DFT results

LDA predicts that Zr substituting for Al in WAl12 (space group Im-3) (1 in 24) (remark: doubtful: it includes the strain energy of another functional's geometry) has a substitution energy of 0.00 eV.
AM05 gives Se substituting for C (site 5 of 5) in trigonal carborundum (SiC) (space group No. 156) (substitution level 1/20) (remark: doubtful: it includes the strain energy of another functional's geometry) a substitution energy of 3.29 eV.
HSE06 predicts that S substituting for C (next to 6 V) in trigonal VNbC (space group No. 156) (substitution level 1/12) has a substitution energy of 0.23 eV.
SevenNet-l3i5 (machine-learned potential) gives Te substituting for S (next to 2 Sn and 1 Zr) in monoclinic Sn3ZrS4Se4 (space group No. 12) (substitution level 1/8) a substitution energy of 0.54 eV.
HSE06 gives Cu substituting for Mo in hexagonal Ir3Mo (space group No. 194) (substitution level 1/6) a substitution energy of 1.38 eV.
SevenNet-l3i5 (machine-learned potential) predicts that vanadium substituting for In (6-fold site) in tetragonal In3S4 (space group No. 141) (substitution level 1/12) (remark: doubtful) has a substitution energy of -0.75 eV.
r2SCAN predicts that In substituting for Mg in tetragonal Co2MgB2 (space group No. 139) (substitution level 1/5) has a substitution energy of 1.23 eV.
PBEsol predicts that Fe substituting for Cr (site 3 of 3) in rhombohedral Cr7Mo (space group No. 166) (substitution level 1/28) has a substitution energy of 0.31 eV.
HSE06 predicts that Sn substituting for Al (7-fold site) in SrCu2Al3 (space group Cmcm) (1 in 12) has a substitution energy of 0.18 eV.
HSE06 gives Sn substituting for In (5-fold site) in orthorhombic ordered BaMg2In1.5Ga0.5 (space group No. 21) (substitution level 1/9) a substitution energy of -0.76 eV.
HSE06 predicts that Au substituting for Cu (site 2 of 2) in orthorhombic Cu3Ag5 (space group No. 25) (substitution level 1/12) (remark: doubtful: it includes the strain energy of another functional's geometry) has a substitution energy of -0.25 eV.
PBEsol gives Nb substituting for Ag in trigonal silver thioaluminate (AgAlS2) (space group No. 156) (substitution level 1/9) a substitution energy of 1.76 eV.
PET-MAD-S 1.6 (machine-learned potential) predicts that W substituting for Mo in MoP (space group P3m1) (1 in 18) has a substitution energy of 0.59 eV.
MS0 gives Zn substituting for In in tetragonal ordered In0.2Al0.8P0.4As0.6 (space group No. 119) (substitution level 1/5) (remark: doubtful: it includes the strain energy of another functional's geometry) a substitution energy of 0.69 eV.
r²SCAN+SOC predicts that As substituting for Sb in tetragonal Sc4Ge2Sb (space group No. 122) (substitution level 1/4) (remark: doubtful: it includes the strain energy of another functional's geometry) has a substitution energy of -0.85 eV.
r²SCAN+D3(BJ)-ATM gives Lu substituting for Hf (site 1 of 2) in trigonal ordered Hf0.5Ti0.5S1.25Se0.75 (space group No. 156) (substitution level 1/8) a substitution energy of 0.33 eV.
PET-OMat-S (machine-learned potential) predicts that vanadium substituting for Ta in rhombohedral TaHfC2 (space group No. 166) (substitution level 1/7) has a substitution energy of 0.94 eV.
PET-OMat-S (machine-learned potential) gives Cu substituting for Pt (site 3 of 3) in orthorhombic Pt4TaY2Ge3 (space group No. 21) (substitution level 1/12) a substitution energy of 1.57 eV.
LDA predicts that Zn substituting for Al (site 3 of 3) in tetragonal Al2InAg3Se6 (space group No. 82) (substitution level 1/4) (remark: doubtful: it includes the strain energy of another functional's geometry) has a substitution energy of 1.39 eV.
r2SCAN predicts that Ga substituting for Si in tetragonal TiZr4ScSi4 (space group No. 83) (substitution level 1/16) has a substitution energy of 0.70 eV.
LDA predicts that Si substituting for In (site 1 of 3) in tetragonal Sn3In5 (space group No. 123) (substitution level 1/20) (remark: doubtful: it includes the strain energy of another functional's geometry) has a substitution energy of 0.90 eV.
PBEsol predicts that Co substituting for Fe (site 3 of 3) in rhombohedral Al2Fe3W2 (space group No. 160) (substitution level 1/12) has a substitution energy of 0.20 eV.
BEEF-vdW predicts that Pt substituting for Rh (site 2 of 4) in rhombohedral InRh8Ca3 (space group No. 160) (substitution level 1/32) (remark: doubtful: it includes the strain energy of another functional's geometry) has a substitution energy of -0.88 eV.
HSE06 predicts that vanadium substituting for Hf in cubic HfYBa2O6 (space group No. 225) (substitution level 1/4) (remark: doubtful: the cell isn't fully relaxed) has a substitution energy of 0.38 eV.